First-principles data

B3PW91 predicts that 2H-WSe2 (space group P63/mmc) has a calculated smallest direct gap of 2.597 eV. Experiment gives it a smallest direct gap of 1.73 eV (2H).
optB88-vdW gives Sr2IrPdO6 (space group I4/m, tetragonal) a calculated E_gap of 0.0 eV.